Crystal, System, Method, Remark, Result
"NF3 adsorbed on hydroxylated monoclinic HfO2(-111), with 2.3 terminal OH, 2.3 bridging OH and 2.3 H2O per nm²", "coverage 0.76 per nm², reacted: split into NOF (with O from the surface, unbound) and 2 × F (on Hf), 2 F-N bonds opened", r²SCAN+rVV10, not checked against measurements; other products may be lower, reactive adsorption energy from the gas (negative if exothermic) -5.01 eV
the gas-phase dissociation FCN⁺ → CN⁺ + F, parent molecule: cyanogen fluoride, ωB97M-V//ωB97X-D3(BJ), not checked against measurements, ΔE_diss(0 K) 6.29 eV
otherwise uncovered silicon (001) surface with 2×1 periodicity, "reaction C(CH3)3* → H* + CH2C(CH3)2(g) (β-hydride elimination; the group's β H atom goes to a surface Si atom that is two bonds from its site) at the two atoms of one dimer (Si-C(CH3)3 and Si-H), slab model with a 2.36 nm² lateral cell", r²SCAN+rVV10, "not checked against measurements; a state with two lone dangling bonds may have a lower, spin-polarized form", energy of reaction to the separated products 1.72 eV; energy of reaction to the adsorbed products (desorption not included) 0.76 eV; product desorption energy 0.96 eV
amorphous Si3N4, "reaction Si-N + HF → Si-F + H-N of one molecule with one Si-N bond, at one 1.78 Å bond picked for a low transition state, with the attacked Si bonded to 4 N, and the leaving N to 3 Si at angles of 116° and 125° to the bond", r²SCAN+rVV10, this method missed its lab check on reaction energies; a learned potential made the glass; the attacked bond doesn't fully break, energy of the product minus that of the free molecule plus the empty glass -0.44 eV